Simulation summary

Calculations on Bi₂OSe₂ in P4/nmm with PBE+D3(BJ) yield a polycrystalline shear modulus in the Voigt-Reuss-Hill approximation of 24.46 GPa, a VRH-averaged elastic modulus E of 65.03 GPa, an elastic stiffness coefficient c11 of 121.5 GPa, an elastic stiffness coefficient c12 of 66.97 GPa and an elastic stiffness coefficient c13 of 38.75 GPa.

Calculations on HfRhSi in P-62m with SevenNet-0 (machine-learned potential) yield a polycrystalline shear modulus in the Voigt-Reuss-Hill approximation of 43.34 GPa, a VRH-averaged elastic modulus E of 120.4 GPa, an elastic stiffness coefficient c11 of 231.0 GPa, an elastic stiffness coefficient c12 of 147.5 GPa, an elastic stiffness coefficient c13 of 163.6 GPa and an elastic stiffness coefficient c33 of 214.1 GPa.